Computed values

double perovskite cesium sodium iron chloride (Fm-3m, cubic); r2SCAN+U+rVV10; mean phonon frequency (Cs) 58 cm-1; mean phonon frequency (Na) 164 cm-1; mean phonon frequency (Fe) 189 cm-1; mean phonon frequency (Cl) 152 cm-1
Tl2Cu2NpS4 (C2/m, monoclinic); r²SCAN; mean phonon frequency (Tl) 39 cm-1; mean phonon frequency (Cu) 114 cm-1; mean phonon frequency (Np) 101 cm-1; mean phonon frequency (S) 221 cm-1
LaRhIn (P-62m, hexagonal); r²SCAN; mean phonon frequency (La) 92 cm-1; mean phonon frequency (Rh) 86 cm-1; mean phonon frequency (In) 109 cm-1
Zn2OSe (I-42d); r²SCAN; mean phonon frequency (Zn) 161 cm-1; mean phonon frequency (O) 413 cm-1; mean phonon frequency (Se) 168 cm-1
C6H12MnN8O2 (C2/c, monoclinic); r2SCAN+rVV10; mean phonon frequency (Mn) 177 cm-1; mean phonon frequency (C) 834 cm-1; mean phonon frequency (O) 392 cm-1; mean phonon frequency (N) 651 cm-1; mean phonon frequency (H) 1633 cm-1
CaSiP2 (P41212, tetragonal); r²SCAN; mean phonon frequency (Ca) 155 cm-1; mean phonon frequency (Si) 347 cm-1; mean phonon frequency (P) 269 cm-1
AlWO4 (P21/c, monoclinic); r2SCAN+U; mean phonon frequency (Al) 388 cm-1; mean phonon frequency (W) 187 cm-1; mean phonon frequency (O) 496 cm-1
Ca2AlTiSi2O9F (P1, triclinic); r²SCAN; mean phonon frequency (Ca) 210 cm-1; mean phonon frequency (Al) 420 cm-1; mean phonon frequency (Ti) 353 cm-1; mean phonon frequency (Si) 586 cm-1; mean phonon frequency (O) 497 cm-1; mean phonon frequency (F) 353 cm-1
InHfTaO6 (P-31c, trigonal); r²SCAN; mean phonon frequency (In) 158 cm-1; mean phonon frequency (Hf) 157 cm-1; mean phonon frequency (Ta) 178 cm-1; mean phonon frequency (O) 456 cm-1
Cd2GeP4 (Pnma); r²SCAN; mean phonon frequency (Cd) 94 cm-1; mean phonon frequency (Ge) 193 cm-1; mean phonon frequency (P) 290 cm-1
Cr2VS4 (Cm, monoclinic); r²SCAN; mean phonon frequency (Cr) 215 cm-1; mean phonon frequency (V) 211 cm-1; mean phonon frequency (S) 275 cm-1
Ba2TaMoN5 (Cmc21, orthorhombic); r²SCAN; mean phonon frequency (Ba) 105 cm-1; mean phonon frequency (Ta) 154 cm-1; mean phonon frequency (Mo) 271 cm-1; mean phonon frequency (N) 480 cm-1
K2ReI6 (P21/c); r2SCAN+rVV10; mean phonon frequency (K) 90 cm-1; mean phonon frequency (Re) 113 cm-1; mean phonon frequency (I) 80 cm-1
Sr3FeRhO6 (R-3c, rhombohedral); r2SCAN+U; mean phonon frequency (Sr) 148 cm-1; mean phonon frequency (Fe) 232 cm-1; mean phonon frequency (Rh) 262 cm-1; mean phonon frequency (O) 393 cm-1
BiSc6O12 (R-3, rhombohedral); r²SCAN; mean phonon frequency 337 cm-1; Debye temperature of the mean phonon frequency 647 K; widest phonon gap 10 cm-1; zero point energy 62.7 meV/atom; isochoric specific heat at 298 K 0.557 J/(g K)
Ge2SiO6 (C2/c); r²SCAN; mean phonon frequency (Ge) 306 cm-1; mean phonon frequency (Si) 585 cm-1; mean phonon frequency (O) 508 cm-1